B3LYP-D4/C-PCM run on second transition state in the aqueous cleavage of the Si-Si bond of SiH(OSiH3)2-SiH3 (a cluster model of silicon's native oxide) by water, 3 further explicit waters, in pure water, associative path; at this point: Si-Si breaks finished: Si–Si(leaving group) distance = 3.034 Å, absolute value of the imaginary frequency = 119 cm⁻¹
ωB97X-D3(BJ) run on the gas-phase silylation SiH(N(CH3)2)3 + SiH4 → CH3N(CH3)Si(N(CH3)2)(SiH3)N(CH3)CH3 + H2 finished: Si-Si distance (new bond in the first product) = 2.34 Å, Si-Si Mayer bond order (new bond in the first product) = 0.95, Hirshfeld charge of the reaction-site Si atom in the first product = 0.35 e, interatomic distance for the second product's new H-H bond = 0.76 Å, MBO(H–H) for the new bond in product 2 = 1.00
B3LYP-D4/C-PCM run on first transition state in the aqueous cleavage of the Si-Si bond of Si(SiH3)F2-SiH3 (a cluster model of silicon) by two HF, 3 further explicit waters, etchant at 1 mol/L, its parts already together, associative path; at this point: Si-F forms finished: Si–Si(leaving group) distance = 2.347 Å, absolute value of the imaginary frequency = 49 cm⁻¹, Si···F distance for the bond being formed = 2.276 Å, angle between the forming bond and the leaving-group bond = 79 deg
B3LYP-D4/C-PCM run on the first transition state in the aqueous cleavage of the Si-Si bond of Si(GeH3)(SiH3)(OH)-SiH3 (a cluster model of SiGe) by water, 3 further explicit waters, in pure water, direct path with no adduct; at this point: Si-O forms, Si-Si breaks and H transfer finished: Si–Si(leaving group) distance = 3.587 Å, absolute value of the imaginary frequency = 46 cm⁻¹, Si···O distance for the bond being formed = 1.693 Å, angle between the forming bond and the leaving-group bond = 170 deg
B3LYP-D4/C-PCM run on second transition state in the aqueous cleavage of the Si-Si bond of Si(SiH3)2(OH)-SiH3 (a cluster model of silicon) by NH3, 3 further explicit waters, etchant at 1 mol/L, direct path with no adduct; at this point: H transfer finished: Si–Si(leaving group) distance = 3.951 Å, absolute value of the imaginary frequency = 1008 cm⁻¹
B3LYP-D4/C-PCM run on second transition state in the aqueous cleavage of the Si-Si bond of Si(SiH3)F2-SiH3 (a cluster model of silicon) by HCl, 3 further explicit waters, etchant at 1 mol/L, its parts already together, associative path; at this point: Si-Si breaks and 2 H transfers finished: Si–Si(leaving group) distance = 3.661 Å, absolute value of the imaginary frequency = 352 cm⁻¹
ωB97X-D3(BJ) run on gas-phase oxidative addition IrCp + Si2H6 → Ir(SiH3)2Cp finished: d(Si–Si) of the cleaved bond in the product = 3.09 Å, product Mayer bond order (MBO) for the broken Si–Si bond = 0.13, Ir-Si distance (shorter new bond in the product) = 2.34 Å, Ir-Si Mayer bond order (shorter new bond in the product) = 0.96, Ir-Si distance (longer new bond in the product) = 2.35 Å, Ir-Si Mayer bond order (longer new bond in the product) = 0.95
B3LYP-D4/C-PCM run on the third transition state in the aqueous oxidation of the Si-Si bond of SiH2(OH)-Si(GeH3)3 (a cluster model of SiGe) by H2O2, 3 further explicit waters, etchant at 1 mol/L, multistep oxidation; at this point: Si-O forms, Si-Si breaks, O-O breaks and 2 H transfers finished: Si–Si(leaving group) distance = 2.473 Å, absolute value of the imaginary frequency = 432 cm⁻¹
B3LYP-D4/C-PCM run on first transition state in the aqueous oxidation of the Si-Si bond of SiF-Si under the dimer of a nine-atom cage cut from Si(100) and capped with H (a cluster model of silicon) by H2O2, 3 further explicit waters, etchant at 1 mol/L, multistep oxidation; at this point: Si-O forms and H transfer finished: Si–Si(leaving group) distance = 2.362 Å, absolute value of the imaginary frequency = 200 cm⁻¹, Si···O distance for the bond being formed = 1.932 Å, angle between the forming bond and the leaving-group bond = 92 deg
B3LYP-D4/C-PCM run on first intermediate in the aqueous cleavage of the Si-Si bond of SiH2-SiH2 in the ring SiH2(SiH2)3 (a cluster model of amorphous silicon) by HF2⁻, 3 further explicit waters, etchant at 1 mol/L, associative path; at this point: adduct finished: Si–Si(leaving group) distance = 2.369 Å, Si–F bond distance (new bond) = 1.960 Å, angle of the new bond relative to the bond to the leaving group = 93 deg
ωB97X-D3(BJ) run on bimolecular oxidative-addition reaction between RuCl2(CO)2(g) and Si2H6(g) producing Ru(SiH3)2Cl2(CO)2(g) (remark: a species has a lower, rearranged form; the path may end in a higher isomer of the product; a species is a high-lying triplet, not what would really form) finished: d(Si–Si) of the cleaved bond in the product = 4.99 Å, product Mayer bond order (MBO) for the broken Si–Si bond = 0.07, new Ru–Si bond length in the product = 2.49 Å, MBO of the newly formed Ru–Si bond in the product = 0.65, Hirshfeld atomic charge q(Ru) in the product = 0.22 e
B3LYP-D4/C-PCM run on second transition state in the aqueous cleavage of the Si-Si bond of SiH(SiH3)(OH)-SiH3 (a cluster model of silicon) by OH⁻, 3 further explicit waters, etchant at 1 mol/L, associative path; at this point: Si-Si breaks finished: Si–Si(leaving group) distance = 3.209 Å, absolute value of the imaginary frequency = 49 cm⁻¹
B3LYP-D4/C-PCM run on first intermediate in the aqueous cleavage of the Si-Si bond of Si(SiH3)(CH3)(OH)-SiH3 (a cluster model of silicon with carbon) by OH⁻, 3 further explicit waters, etchant at 1 mol/L, associative path; at this point: adduct finished: Si–Si(leaving group) distance = 2.360 Å
B3LYP-D4/C-PCM run on third transition state in the aqueous cleavage of the Si-Si bond of SiH(GeH3)2-SiH3 (a cluster model of SiGe) by F⁻, 3 further explicit waters, etchant at 1 mol/L, associative path; at this point: Si-O forms and H transfer finished: Si–Si(leaving group) distance = 4.520 Å, absolute value of the imaginary frequency = 849 cm⁻¹, Si···O distance for the bond being formed = 2.136 Å, angle between the forming bond and the leaving-group bond = 37 deg
B3LYP-D4/C-PCM run on first intermediate in the aqueous cleavage of the Si-Si bond of Si(SiH3)(OH)2-SiH3 (a cluster model of silicon) by water (helped by ethylenediamine), 3 further explicit waters, etchant at 1 mol/L, associative path; at this point: adduct finished: Si–Si(leaving group) distance = 2.514 Å
B3LYP-D4/C-PCM run on first transition state in the aqueous cleavage of the Si-Si bond of SiH(OH)-SiH2 in the ring SiH(OH)(SiH2)4 (a cluster model of amorphous silicon) by HF2⁻, 3 further explicit waters, etchant at 1 mol/L, associative path; at this point: Si-F forms finished: Si–Si(leaving group) distance = 2.355 Å, absolute value of the imaginary frequency = 114 cm⁻¹, Si···F distance for the bond being formed = 2.133 Å, angle between the forming bond and the leaving-group bond = 88 deg